r²SCAN gives Ta substituting for Y in YIr2 [P63/mmc] (8.33% Ta) a density of states within about 0.4 eV of the Fermi level of 0.626 states/eV per atom. rVV10 gives CdPSe2S [C2/m] (remark: doubtful) a hole mass (harmonic mean over directions) of 0.675 m_e. r²SCAN gives the (001) surface of NbRuP [Pnma] (7.1 Å film) a mean distance to the nearest neighbour of 2.423 Å, a distance between the film's outermost nuclei of 5.681 Å and a shortest distance between two atoms of 2.323 Å. GGA-PBEsol gives monoclinic ordered MoSi$_{0.5}$Ge$_{1.5}$ [Cm] an elastic Debye temperature of 580.6 K. MACE-MPA-0+D3(BJ) (machine-learned potential) gives orthorhombic ordered LaSe$_{1.5}$S$_{0.5}$ [Imm2] a transverse speed of sound in a polycrystal of 1.992 km/s and an elastic Debye temperature of 219.3 K. r²SCAN gives tetragonal Y$_{4}$Pt$_{4}$GaSn [P4/m] an energy of formation of -1.18 eV/atom. r2SCAN+D4 predicts that the (11$\bar{2}$0) face of rhombohedral ordered Hg$_{0.6}$Zn$_{0.4}$Te [R3m] (9.0 Å slab) has a computed band gap of 1.32 eV. r²SCAN gives Ba4NiPt7P12 [P-1] (remark: doubtful: it includes the strain energy of another functional's geometry) an energy of mixing from BaPt2P3 and BaNi2P3 in the P21/c structure of 12.75 meV/atom. GGA-PBEsol gives the (1 1 0) face of tetragonal magnesium fluoride (16.4 Å slab) a surface energy of 0.67 J/m2. HSE predicts that the (10$\bar{1}$0) face of hexagonal Pd$_{6}$Ge$_{2}$As [P$\bar{6}$2m] (11.9 Å slab) has a density of states within about 0.2 eV of the Fermi level of 0.210 states/eV per atom. GGA-PBEsol predicts that neutral V$_\text{Rh}$ (site 3 of 4) in tetragonal Ru$_{2}$Rh$_{9}$Pt [P4/mmm] (supercell of 48 atoms) has a density of states within about 0.4 eV of the Fermi level of 1.238 states/eV per atom. r²SCAN gives trigonal CV$_{2}$ [P$\bar{3}$m1] (remark: doubtful: the average over energy may be far from the value at the Fermi level itself, and can even change the other way) a density of states within about 0.4 eV of the Fermi level of 0.526 states/eV per atom. mBEEF predicts that neutral V$_\text{Hf}$ (site 1 of 4) in triclinic Hf$_{4}$Zr$_{3}$C$_{2}$N$_{5}$ [P1] (relative to the pure elements, supercell of 42 atoms) (remark: doubtful: it includes the strain energy of another functional's geometry) has a defect formation energy of 1.93 eV. GGA-PBEsol gives hexagonal Ti$_{4}$RuAlN$_{2}$ [P$\bar{6}$m2] a volume of 12.4 Å³/atom. r²SCAN gives cubic SrCaGe [F$\bar{4}$3m] a lattice constant a of 7.422 Å. r2SCAN+D3(BJ) gives the (0 0 1) face of pseudobrookite-type Sc$_{2}$TiO$_{5}$ (10.0 Å slab) an electron affinity of 3.78 eV. LDA gives the (1 0 0) face of monoclinic Ag$_{4}$In$_{5}$ [C2/m] (15.0 Å slab) (remark: doubtful) a density of states within about 0.2 eV of the Fermi level of 0.361 states/eV per atom. GGA-PBEsol gives monoclinic ordered Sn$_{0.4}$Si$_{0.6}$ [Cm] a density of states within about 0.4 eV of the Fermi level of 0.107 states/eV per atom. vdW-DF-cx gives a (001) film of CaPdIn2 (about 8 Å thick, with Al for the outermost In) a work function of 4.05 eV. HSEsol predicts that the (1 1 0) face of orthorhombic Zr$_{2}$O [Pnnm] (11.4 Å slab) has a density of states within about 0.2 eV of the Fermi level of 0.505 states/eV per atom. PET-OMAD-S (machine-learned potential) predicts that Y8Al [I4/mmm] (remark: without LO-TO splitting) has a top optical phonon of 190 cm-1. PET-OMat-S (machine-learned potential) gives monoclinic ordered CuAl$_{0.5}$Ga$_{0.5}$Br$_{4}$ [C2] a volume of 32.4 Å³/atom. LDA predicts that the (1 0 0) face of monoclinic TiAgIn [C2/m] (14.3 Å slab) (remark: doubtful) has a work function of 4.29 eV. r2SCAN+rVV10 gives the (0 1 0) face of monoclinic Y$_{2}$NiGe [P2$_{1}$/m] (6.1 Å slab) a surface energy of 1.57 J/m2.